HSE gives a random mixed crystal of (Lu0.25Ho0.75)2Ge2O7 [P4_12_12, No. 92] (remark: 4f levels left out) a computed bandgap bowing coefficient b of 0.02 eV. r2SCAN with HSE06 band edges gives Mo in an interstitial position (Mo_i) in PZT 50/50 [R3m, No. 160] (remark: further charges may be stable) a no. of unpaired electrons for defect charge -1 of 1. HSE gives Va_As-mediated Te_As diffusion in ordered zinc-blende InGaAs2 (charge state +2) (remark: The guest and the vacancy have formal charges of one sign, so they may repel, and be kept together only by the definition; In r2SCAN, at the highest saddle, a mostly filled level lies 0.22 eV above the host's conduction edge, so with that method's gap the defect may not hold this charge there) a migration energy for two-dimensional diffusion in the (0 0 1) plane of 2.57 eV. HSE predicts that a Zr atom occupying a Lu lattice site (ZrLu) in LuBiO3 [Pnma, No. 62] has a (+1/−1) charge transition level above the VBM of 2.77 eV and a (+1/−1) charge transition level below the CBM of 1.19 eV. r²SCAN gives monoclinic copper niobate(010) (a half layer of Cu termination above O, O, Nb, O, O, Nb, O, O, Cu and O, from the bulk band edges) a conduction band minimum below the vacuum level of 5.20 eV. r²SCAN gives the (10-11) surface of 6H-BaFeO3 [P63/mmc] (ending in BaO over Ba2O5) an E_vac − EF of 3.63 eV. r²SCAN predicts that the (20-1) surface of Ag2PbO2 [C2/c] (ending in half a plane of PbO2 over 2 Ag, from the bulk band edges) has an IP of 5.48 eV. HSE gives C on Al's site next to N on O's site in alpha-Al2O3 [R-3c] (remark: C_Al–N_O(-4) has rearranged away from the named sites; C_Al–N_O(-4) may not be converged; the host may rearrange around C_Al–N_O(-4)) a spin magnetic moment in the -4 charge state of 0 μ_B. r²SCAN predicts that NiGa5(101) [I4/mcm, No. 140] (a half layer of Ga termination above Ga) has a direction-averaged surface stress (tensile positive) of 1.7 N/m. r2SCAN+rVV10 predicts that CdIn2GeAs4(001) [I-42m, No. 121] (a half layer of In termination above 2 As) has an outward relaxation of surface In atoms relative to the slab center of -1.21 angstrom. r²SCAN predicts that Sr3V2H2O5(101) [Immm, No. 71] (a half layer of Sr termination above H, Sr and O, from the bulk band edges) has a conduction band minimum below the vacuum level of 1.20 eV. r2SCAN+U predicts that SnVO4(110) [Cmmm, No. 65] (O termination above Sn, from the bulk band edges) has an IP of 7.55 eV. r2SCAN with HSE06 band edges gives antisite Ca on the Sr sublattice (CaSr) in SrCa4O5 [C2/m, No. 12] (in the growth that favours it most) (remark: Its formation energy is below zero at every Fermi level, so either the crystal takes up this defect in bulk, or a competing phase that would limit it isn't listed) a defect formation energy of the 0 charge state for EF at the valence band edge of -0.13 eV. r2SCAN with HSE06 band edges gives antisite Zr on the Ba sublattice (ZrBa) in Ba4Zr3O10 [I4/mmm, No. 139] (site 4e at 0 0 0.3) (remark: further charges may be stable) a zero-phonon line energy E_ZPL for capture of a hole by the defect with charge 0 of 4.51 eV, a relaxation energy for hole capture in charge state 0 of 0.81 eV, an average phonon energy for hole capture in charge state 0 of 51 meV, a lower bound on the HR factor for hole capture at charge 0 of 16.0, a classical barrier ΔEb for non-radiative hole capture in the 0 charge state of 4.19 eV and a luminescence peak if a centre of charge 0 captures a hole radiatively of 3.69 eV. HSE gives CaMoO3(010) [P2_1/c, No. 14] (2 O termination above O, from the bulk band edges) a conduction band minimum below the vacuum level of 2.66 eV. r²SCAN gives YbCuGa3(010) [C2/m, No. 12] (YbCuGa3 termination above YbCuGa3) a surface formation energy of 1.13 J/m2. r²SCAN gives the (10-10) surface of LiYbCu2P2 [P-3m1] (ending in half a plane of LiYb over CuP) an E_vac − EF of 2.77 eV. r2SCAN with HSE06 band edges predicts that a vacant As site (VAs) in MgZn2(AsO4)2 [P2_1/c, No. 14] has a (−3/−5) charge transition level above the VBM of 4.39 eV and a (−3/−5) charge transition level below the CBM of 0.50 eV. HSE gives a Cd atom occupying an In lattice site neighboring a S atom occupying a P lattice site (CdIn–SP) in cubic indium phosphide [F-43m, No. 216] a binding energy of the complex ((Cd_In–S_P)^0 formed from Cd_In^-1 + S_P^+1, positive = bound) of 0.53 eV. r2SCAN with HSE06 band edges gives antisite Mg on the Zn sublattice (MgZn) in MgZn4S5 [P3m1, No. 156] (site 1b at 1/3 2/3 0.1, in the growth that favours it most) a defect formation energy of the 0 charge state for EF at the valence band edge of 0.01 eV. r2SCAN+U predicts that hexagonal perovskite rubidium nickel chloride(21-30) (Cl termination above Cl, Rb and Cl) has a computed electronic band gap of the surface of 2.67 eV. r²SCAN predicts that a neutral Mo vacancy in tetragonal Mo5Si3 [I4/mcm] (site 4b at 0 0.5 0.25, Mo-rich) has a defect formation energy of 1.29 eV. r2SCAN+rVV10 with HSE06 band edges gives a Br atom occupying a Se lattice site (BrSe) in NaSmSe2 [R-3m, No. 166] (remark: 4f levels left out) a (+1/0) charge transition level above the VBM of 2.50 eV and a (+1/0) charge transition level below the CBM of 0.04 eV. r²SCAN predicts that La5NiPb3(0001) [P6_3/mcm, No. 193] (La2Ni termination above La3Pb3 and, on the other side, La3Pb3 termination above La2Ni) has a mean surface energy γ of 0.82 J/m2 and a mean tensile surface stress averaged over in-plane directions of -0.1 N/m.